| Formula | System | Functional | Remark | Result |
|---|---|---|---|---|
| gaseous GeF3(NMe3) | name: trifluoro(trimethylamine)germanium | ωB97M-V//ωB97X-D3(BJ) | not checked against measurements | adiabatic ionization energy 6.33 eV |
| gaseous MoO2Cl(OiPr) | name: chloro(isopropoxo)dioxomolybdenum | PBE0-D3(BJ)//ωB97X-D3(BJ) | not checked against measurements; the ion is at best metastable | adiabatic ionization energy 10.10 eV |
| gaseous Mo(NtBu)(NMe2) | name: (tert-butylimido)(dimethylamido)molybdenum | B2GP-PLYP-D3(BJ)//ωB97X-D3(BJ) | not checked against measurements; a ground state's spin is unsure; spin-contaminated | adiabatic ionization energy 6.23 eV |
| gaseous GaMeBr2 | name: dibromo(methyl)gallium | r²SCAN-D4//ωB97X-D3(BJ) | not checked against measurements | adiabatic ionization energy 9.64 eV; adiabatic electron affinity 1.36 eV; anion vertical detachment energy 2.46 eV |
| gaseous Zr(iPr)Cl2 | name: dichloro(isopropyl)zirconium | ωB97M-V//ωB97X-D3(BJ) | not checked against measurements | adiabatic ionization energy 6.57 eV |
| gaseous H2SO4 | name: sulfuric acid | r²SCAN-D4//ωB97X-D3(BJ) | - | adiabatic ionization energy 11.00 eV |
| gaseous H2O | name: water | B2GP-PLYP-D3(BJ)//ωB97X-D3(BJ) | not checked against measurements | adiabatic ionization energy 12.48 eV |
| gaseous SiF2I2 | name: difluorodiiodosilane | r²SCAN-D4//ωB97X-D3(BJ) | - | adiabatic ionization energy 9.63 eV |
| gaseous ZnCl2(C2H4) | name: dichloro(ethylene)zinc | ωB97M-V//ωB97X-D3(BJ) | not checked against measurements; DFT may falsely share the charge between the ion's pieces | adiabatic ionization energy (the cation is in loosely held pieces) 9.85 eV |
| gaseous Ir(allyl)2 | name: bis(allyl)iridium | ωB97M-V//ωB97X-D3(BJ) | not checked against measurements | adiabatic ionization energy 6.71 eV; vertical electron affinity 1.04 eV; adiabatic electron affinity 1.29 eV; anion vertical detachment energy 1.39 eV |
| gaseous GeOI2 | name: diiodooxogermanium | B2GP-PLYP-D3(BJ)//ωB97X-D3(BJ) | not checked against measurements | adiabatic ionization energy 9.62 eV; adiabatic electron affinity 2.61 eV |
| gaseous SiH2(CH2tBu) | name: dihydrido(neopentyl)silicon | ωB97M-V//ωB97X-D3(BJ) | not checked against measurements | adiabatic ionization energy 6.60 eV |